monoclinic PtNi₂F₈(001) slab (space group No. 12), film thickness 8.3 Å / r²SCAN+rVV10 (remark: not the ground state) / surface energy 0.37 J m-2
monoclinic AgBa₄Ge(001) slab (space group No. 15), film thickness 9.2 Å / HISS (remark: doubtful: it includes the strain energy of another functional's geometry) / surface energy 0.41 J m-2
rhombohedral ordered Mg₀.₅Cd₀.₅S(112̄0) slab (space group No. 160), film thickness 6.1 Å / r²SCAN+D3(BJ)-ATM / surface energy 0.69 J m-2
tetragonal Au₄Ta(110) slab (space group No. 139), film thickness 8.2 Å / r²SCAN+D3(BJ) / surface energy 1.88 J m-2
tetragonal CuSr₂O₂ClBr(100) slab (space group No. 107), film thickness 7.9 Å / MACE-MPA-0 (machine-learned potential) / surface energy 0.63 J m-2
tetragonal ordered Mg₀.₅Hg₀.₅Se(110) slab (space group No. 122), film thickness 8.5 Å / SevenNet-0 (machine-learned potential) / surface energy 0.26 J m-2
cubic AlCoTaLi(110) slab (space group No. 216), film thickness 8.3 Å / DFT (r2SCAN) / surface energy 2.32 J m-2
triclinic AuSc₃O₆(100) slab (space group No. 2), film thickness 12.7 Å / r²SCAN+D3(BJ) / surface energy 1.76 J m-2
tetragonal triiron aluminide(100) slab (space group No. 139), film thickness 4.0 Å / PBEsol+SOC / surface energy 2.45 J m-2
rhombohedral In₄Ag₂PdLa(101̄0) slab (space group No. 166), film thickness 6.7 Å / DFT (r2SCAN) / surface energy 0.86 J m-2
tetragonal IrCs₂FCl₅(100) slab (space group No. 107), film thickness 7.1 Å / DFT-PBEsol / surface energy 0.10 J m-2
hexagonal chromium dinitride(112̄0) slab (space group No. 187), film thickness 8.0 Å / DFT (r2SCAN) (remark: doubtful) / surface energy 2.47 J m-2